Al<sub>7</sub>Pt<sub>6</sub>Fe<sub>4</sub>Mn<sub>3</sub> [P4mm] / r2SCAN meta-GGA / largest local moment: 4.06 μ_B / saturation magnetic polarisation J<sub>s</sub>: 0.19 T / absolute value of the spin polarization at E<sub>F</sub>: 9 % / lowest energy among non-FM spin configurations, referenced to FM: -68 meV per magnetic atom
MnNi<sub>2</sub>F<sub>6</sub> [P-42<sub>1</sub>m] / r2SCAN+U / largest local moment: 4.22 μ_B / saturation magnetic polarisation J<sub>s</sub>: 0.00 T / lowest energy among non-FM spin configurations, referenced to FM: -23 meV per magnetic atom
HfFeF<sub>6</sub> [Fm-3m] / DFT (PBEsol) (remark: the magnetic order is undecided) / largest local moment: 3.41 μ_B / saturation magnetic polarisation J<sub>s</sub>: 0.35 T / absolute value of the spin polarization at E<sub>F</sub>: 100 % / lowest energy among non-FM spin configurations, referenced to FM: -7 meV per magnetic atom
Ra2MnSiO6 [P21] / r2SCAN+U / largest local moment: 2.55 μ_B / saturation magnetic polarisation J<sub>s</sub>: 0.00 T / lowest energy among non-FM spin configurations, referenced to FM: -110 meV per magnetic atom
VCrN<sub>2</sub> [Pmm2] / r2SCAN+rVV10 (remark: the magnetic order is undecided) / largest local moment: 2.22 μ_B / saturation magnetic polarisation J<sub>s</sub>: 0.00 T / absolute value of the spin polarization at E<sub>F</sub>: 0.0 % / lowest energy among non-FM spin configurations, referenced to FM: -211 meV per magnetic atom
Fe<sub>2</sub>CeLaO<sub>6</sub> [Pmc2<sub>1</sub>] / HSE06 hybrid DFT / largest local moment: 3.97 μ_B / saturation magnetic polarisation J<sub>s</sub>: 0.00 T
MnSi<sub>2</sub>B<sub>2</sub>O<sub>8</sub> [P321] / r2SCAN+U / largest local moment: 4.40 μ_B / saturation magnetic polarisation J<sub>s</sub>: 0.00 T / lowest energy among non-FM spin configurations, referenced to FM: 0.0 meV per magnetic atom
elpasolite FeKRb<sub>2</sub>F<sub>6</sub> / r2SCAN meta-GGA / largest local moment: 4.03 μ_B / saturation magnetic polarisation J<sub>s</sub>: 0.00 T / lowest energy among non-FM spin configurations, referenced to FM: 0.0 meV per magnetic atom
MnCa<sub>4</sub>S<sub>5</sub> [R-3m] / r2SCAN+rVV10 / largest local moment: 4.45 μ_B / saturation magnetic polarisation J<sub>s</sub>: 0.00 T / lowest energy among non-FM spin configurations, referenced to FM: -3 meV per magnetic atom
cubic MnK<sub>2</sub>F<sub>6</sub> / r2SCAN meta-GGA / largest local moment: 2.43 μ_B / saturation magnetic polarisation J<sub>s</sub>: 0.00 T / lowest energy among non-FM spin configurations, referenced to FM: -1 meV per magnetic atom
ludwigite-type Ni<sub>2</sub>AlO<sub>5</sub>B / r2SCAN+U / largest local moment: 1.69 μ_B / saturation magnetic polarisation J<sub>s</sub>: 0.00 T / lowest energy among non-FM spin configurations, referenced to FM: -6 meV per magnetic atom
ReMgPr<sub>2</sub>O<sub>6</sub> [P2<sub>1</sub>/c] / r2SCAN meta-GGA (remark: 4f moments left out) / largest local moment: 1.41 μ_B / saturation magnetic polarisation J<sub>s</sub>: 0.00 T / lowest energy among non-FM spin configurations, referenced to FM: -13.4 meV per magnetic atom